Computed values

We ran r2SCAN on Ba4Nb3O10 (I4/mmm, #139) and found that its energy below which phonons contribute half of the electrical resistivity at 77 K is 13 meV. We ran r2SCAN on CsCl-type RhBe and found that its energy below which phonons contribute half of the electrical resistivity at 77 K is 18 meV. We ran r2SCAN on YMgPd (P-62m, #189) and found that its energy below which phonons contribute half of the electrical resistivity at 77 K is 11 meV. We ran PBEsol + spin-orbit coupling on TaRh3Al2 (P4/mmm, #123) and found that its energy below which phonons contribute half of the electrical resistivity at 77 K is 12 meV. We ran PBEsol + spin-orbit coupling on Y3RhAu2In3 (P-62m, #189) and found that its energy below which phonons contribute half of the electrical resistivity at 77 K is 5.8 meV. When HfTi2N (Cmmm, #65) is calculated with PBEsol + spin-orbit coupling, the energy below which phonons contribute half of the electrical resistivity at 77 K is 17 meV. When ScGe2 (Cmcm, #63) is calculated with r2SCAN, the energy below which phonons contribute half of the electrical resistivity at 77 K is 15 meV. When TiTaC2 (P4/mmm, #123) is calculated with r2SCAN, the energy below which phonons contribute half of the electrical resistivity at 77 K is 17 meV. We ran PBEsol + spin-orbit coupling on D022 HfAl3 and found that its energy below which phonons contribute half of the electrical resistivity at 77 K is 16 meV. When BaZn2Sn2 (P4/nmm, #129) is calculated with r2SCAN, the energy below which phonons contribute half of the electrical resistivity at 77 K is 8.0 meV. We ran PBEsol + spin-orbit coupling on Ba2PtCu (R3m, #160) and found that its energy below which phonons contribute half of the electrical resistivity at 77 K is 7.5 meV. When Sc2MgIr4In (P4/mmm) is calculated with PBEsol + spin-orbit coupling, the energy below which phonons contribute half of the electrical resistivity at 77 K is 12 meV. We ran r2SCAN on A15 Mo3Al (Pm-3n, #223) and found that its energy below which phonons contribute half of the electrical resistivity at 77 K is 23 meV. When Sc3PtAl3Ge2 (P-62m, #189) is calculated with r2SCAN, the energy below which phonons contribute half of the electrical resistivity at 77 K is 15 meV. We ran r2SCAN on Y3Si5 (Fdd2, #43) and found that its energy below which phonons contribute half of the electrical resistivity at 77 K is 17 meV. When V4Al3 (I4/mmm, #139) is calculated with r2SCAN, the energy below which phonons contribute half of the electrical resistivity at 77 K is 22 meV. We ran PBEsol + spin-orbit coupling on NbTe3 (Cmcm, #63) and found that its energy below which phonons contribute half of the electrical resistivity at 77 K is 11 meV. We ran r2SCAN on ErNi2Ge2 (I4/mmm) and found that its energy below which phonons contribute half of the electrical resistivity at 77 K is 9.7 meV. We ran r2SCAN on ε-TiO and found that its energy below which phonons contribute half of the electrical resistivity at 77 K is 20 meV. When BaPtGe (P213) is calculated with r2SCAN, the energy below which phonons contribute half of the electrical resistivity at 77 K is 9.7 meV. We ran r2SCAN on Y3Rh3Ga8 (Immm, #71) and found that its energy below which phonons contribute half of the electrical resistivity at 77 K is 13 meV. We ran r2SCAN on LaAuAl3 (I4mm, #107) and found that its energy below which phonons contribute half of the electrical resistivity at 77 K is 11 meV. We ran r2SCAN on PrRh3C (Pm-3m, #221) and found that its energy below which phonons contribute half of the electrical resistivity at 77 K is 13 meV. When Ca2NiSi3 (Fmmm) is calculated with r2SCAN, the energy below which phonons contribute half of the electrical resistivity at 77 K is 19 meV. When Nb4N5 (I4/m) is calculated with r2SCAN, the energy below which phonons contribute half of the electrical resistivity at 77 K is 5.7 meV. We ran r2SCAN on ScMgRh4Al2 (P4/mmm) and found that its energy below which phonons contribute half of the electrical resistivity at 77 K is 18 meV. We ran r2SCAN on La2NiPtP2 (P-6m2, #187) and found that its energy below which phonons contribute half of the electrical resistivity at 77 K is 12 meV. We ran r2SCAN on La2GaP (Cmcm, #63) and found that its energy below which phonons contribute half of the electrical resistivity at 77 K is 10 meV. When Zr2Ni3P3 (Pnma) is calculated with PBEsol, the energy below which phonons contribute half of the electrical resistivity at 77 K is 18 meV. We ran PBEsol + spin-orbit coupling on HfZr3N (Pm-3m, #221) and found that its energy below which phonons contribute half of the electrical resistivity at 77 K is 13 meV. When In5Bi3 (I4/mcm, #140) is calculated with PBEsol + spin-orbit coupling, the energy below which phonons contribute half of the electrical resistivity at 77 K is 4.5 meV. We ran r2SCAN on Zr5C3As2 (R-3m, #166) and found that its energy below which phonons contribute half of the electrical resistivity at 77 K is 21 meV.